{"compound": "gas-phase reaction Al(N(CH3)2)2(acac) → Al(N(CH3)2)(acac) + N(CH3)2", "system": "acac: acetylacetonate", "method": "ωB97M-V//PBE0-D3(BJ)", "remark": "not checked against measurements", "ΔH_rxn at 298 K [kJ mol⁻¹]": 364.9}
{"compound": "monoclinic hafnium dioxide", "system": "Ru_Hf defect, net spin 2 μB at charge 0 and 1 μB at charge -1", "method": "HSE06 hybrid DFT", "remark": "such energies were too low in their lab check", "vertical optical emission energy, conduction band to defect, charge 0 before capture [eV]": 2.10, "vertical optical transition energy for electron ionization at q = -1 [eV]": 3.80}
{"compound": "dissociative attachment process e + LaBr2(NH2) → Br⁻ + LaBr(NH2) in the gas phase", "method": "CCSD(T)//ωB97X-D3(BJ)", "remark": "not checked against measurements", "thermochemical onset at 0 K [eV]": 1.46}
{"compound": "wurtzite AlN", "space_group": "P63mc", "system": "Na on Al's site, charge -2, atom: Al with 4 N at 1.80 to 1.92 Å, 3.1 Å from the defect", "method": "HSE06 ΔSCF on r2SCAN geometries", "remark": "such values missed their lab check, which had only other elements", "Al 2p core-level shift (CLS) referenced to the ideal bulk crystal [eV]": -1.23}
{"compound": "an adatom of Ti on free-standing monolayer 1T-PtS2", "method": "HSE06 hybrid DFT", "remark": "the same atoms are lower as another defect; the spin is unsure; such sites, shapes and spins missed their lab check", "total spin moment, charge state +1 [μB]": 1}
{"compound": "gaseous HfCl2(NEt2)", "system": "name: dichloro(diethylamido)hafnium", "method": "ωB97X-D3(BJ)", "q_Hirshfeld(Hf) [e]": 0.52, "minimum Hirshfeld charge on a single Cl atom [e]": -0.24, "Hirshfeld charge of the most positive chlorine atom [e]": -0.23, "q_Hirshfeld(NEt2) [e]": -0.06, "integrated spin density on the Hf atom (Hirshfeld partitioning)": 0.93, "Hirshfeld spin population on each Cl atom": 0.02}
{"compound": "wurtzite gallium(III) nitride", "system": "Si_Ga defect, charge +1", "method": "r2SCAN meta-GGA", "smallest eigenvalue of the on-site force-constant matrix of Si [eV/Å²]": 28.8, "on-site IFC of Si (intermediate axis) [eV/Å²]": 29.8, "on-site force constant of Si along the stiffest direction [eV/Å²]": 29.8}
{"compound": "pseudomorphic Co on Ru(0001)", "method": "RPBE", "remark": "the same calculation in r2SCAN+rVV10 missed its lab check on wetting", "layer 1 addition energy per atom, relative to the equilibrium bulk metal (negative: wets) [eV]": 0.06, "layer-resolved formation energy per atom, ML 2, relative to unstrained bulk metal [eV]": 0.09, "layer-resolved formation energy per atom, ML 3, relative to unstrained bulk metal [eV]": 0.19, "surface energy change Δγ at 1 ML, with the film metal referenced to its bulk [J/m²]": 0.15, "binding energy per atom of the first monolayer relative to free atoms (positive = bound) [eV]": 4.29, "burial energy per atom of the first monolayer, below the substrate's top layer [eV]": 0.30}
{"compound": "amorphous In-Zn oxide (In:Zn = 2:1)", "system": "In atom (neighbours O at 2.13, 2.17, 2.17, 2.21, 2.21 and 2.24 Å; nearest metal Zn at 3.13 Å; 4.57 Å from the defect) at interstitial H (charge 0; as H on metal; nearest metals Zn at 1.7 Å, In at 2.3 Å, Zn at 2.4 Å, Zn at 2.6 Å and In at 3.2 Å)", "method": "HSE06 on r2SCAN geometries", "remark": "a learned potential made the glass; the structure isn't a minimum in HSE06; this method's Ga and In couplings were 30 to 70% too small in two measured radicals; the isotropic part lacks core polarization; this form is never the stable one in HSE06", "isotropic hyperfine parameter a for In-115 [MHz]": -36.9, "principal value of A(¹¹⁵In) with the smallest magnitude [MHz]": -29.0, "¹¹⁵In hyperfine interaction along the principal axis of second-strongest coupling [MHz]": -40.5, "principal value of A(¹¹⁵In) with the largest magnitude [MHz]": -41.1}
{"compound": "amorphous In-Ga-Zn oxide (In:Ga:Zn = 10:1:1)", "system": "O atom (bonded to 2 In and 1 Ga; 2.86 Å from the defect) at an O vacancy holding two H (charge 0; as two H on metals; the missing O was bonded to 3 In; nearest metals In at 1.7 Å, In at 2.3 Å, In at 2.3 Å, In at 3.1 Å and In at 3.6 Å)", "method": "r2SCAN meta-GGA", "remark": "not checked against measurements; a learned potential made the glass; with the core hole its sign may differ", "initial-state contribution to the O 1s binding energy shift from the average over O atoms in the defect-free film [eV]": 0.16, "initial-state chemical shift of the O 1s XPS binding energy from the same atom's defect-free value [eV]": 0.13}
{"compound": "β-Si3N4(0001) surface with 6.0 NH2 and 6.0 NH groups per nm²", "system": "Hf atom (in H6HfN3; bonded to 3 N, and to 3 N of the surface) of the adsorbed product of the step N-HfCl(NH2)2* + NH3 → N-Hf(NH2)3* + HCl (earlier: HfCl4 binds at N-H and loses Cl as HCl, then NH3 replaces the grafted group's Cl with NH2, releasing HCl (twice)), coverage 0.67 per nm²", "method": "HSE06 ΔSCF on r2SCAN+rVV10 geometries", "remark": "its lab check passed, but had no case like this; its calibration, in a metal, may not carry over; the product may have lower forms; less sure for a transition metal in a compound", "Hf 4f7/2 XPS peak position on a binding-energy scale zeroed at the adsorbate-free surface's vacuum level and calibrated with one measured line [eV]": 19.13}
{"compound": "adatom of carbon on the (100)-oriented rhodium surface", "system": "1.7 C atoms/nm², most stable site", "method": "BEEF-vdW on rescaled rev-vdW-DF2 geometries", "remark": "the same calculation in rev-vdW-DF2 missed its lab check on pure metals", "adsorption energy of carbon with respect to gaseous CH4 less 2 H2 (negative values are exothermic) [eV]": 0.83}